Simulation summary

Ti-Ga compound Ti2Ga5 in P4/mbm
functional: hybrid DFT (HSE06)
density of states within about 0.4 eV of the Fermi energy: 0.409 states/eV per atom

CuSbSe in P213, Mn substituting for Cu, 12.5% Mn
functional: DFT (PBEsol)
density of states within about 0.4 eV of the Fermi energy: 0.445 states/eV per atom
DOS spin polarization near EF: -18.00 %
total spin magnetic moment of the cell: 1.642 Bohr magnetons
max. atomic spin moment ms: 2.135 Bohr magnetons

MAX-phase Ta2GaC, Cr on the Ta site (Cr(Ta)), 1 in 16
functional: v2-sregTM
density of states within about 0.4 eV of the Fermi energy: 0.387 states/eV per atom

strontium calcium gold silicide SrCaAuSi3 in Fmmm, Sb on the Si site (Sb(Si)) (site 1 of 2), 1 in 12
functional: r2SCAN+SOC
density of states within about 0.4 eV of the Fermi energy: 0.230 states/eV per atom